Computed values

Within ωB97M-V//r2SCAN+rVV10, the reaction O-H* + Hf(OtBu)4 → O-Hf(OtBu)3* + tBuOH (Hf(OtBu)4 = tetrakis(tert-butoxo)hafnium) at a full inhibitor layer of bis(dimethylamino)dimethylsilane (bound by SiMe2(NMe2)2 + H* → SiC4H12N* + C2H7N; 2.1 per nm²) on amorphous SiO2 with 4.1 OH per 100 Å² of surface (1.45 nm² periodic slab model) (remark: not checked against measurements; crowded by its periodic images; one patch of a glass that a learned potential made; the slab has a lower form) is found to have an E_a from the adsorbed state of 1.32 eV.